DFT-r2SCAN predicts that orthorhombic ZnNiLa2Si2 [#25] has an electron-phonon resistivity at 300 K of 95 μΩ cm.
DFT-r2SCAN gives monoclinic MoZr2CN [#5] (remark: doubtful) an electron-phonon resistivity at 300 K of 85 μΩ cm.
DFT-r2SCAN predicts that ZrTiB4 [P6/mmm] has an electron-phonon resistivity at 300 K of 6 μΩ cm.
DFT-r2SCAN predicts that orthorhombic Mo2Ta2CN [#44] has an electron-phonon resistivity at 300 K of 30 μΩ cm.
DFT-PBEsol predicts that Ca2PtAuN [P4/mmm] (remark: doubtful) has an electron-phonon resistivity at 300 K of 12 μΩ cm.
DFT-PBEsol predicts that tetragonal CuPt2Hf [#139] has an electron-phonon resistivity at 300 K of 9 μΩ cm.
DFT-PBEsol gives tetragonal SnV [#139] an electron-phonon resistivity at 300 K of 42 μΩ cm.
DFT-r2SCAN gives Ti2CoAl8 [P4/mmm] (on the lattice of Zr2CoAl8) an electron-phonon resistivity at 300 K of 24 μΩ cm.
DFT-PBEsol predicts that orthorhombic NbTi3Si2 [#65] has an electron-phonon resistivity at 300 K of 49 μΩ cm.
DFT-r2SCAN gives tetragonal Cu2AgTa [#123] (remark: doubtful) an electron-phonon resistivity at 300 K of 27 μΩ cm.
DFT-PBEsol predicts that orthorhombic Zn2PdCa2 [#71] has an electron-phonon resistivity at 300 K of 19 μΩ cm.
DFT-r2SCAN gives tetragonal GaPdRuTi [#119] an electron-phonon resistivity at 300 K of 24 μΩ cm.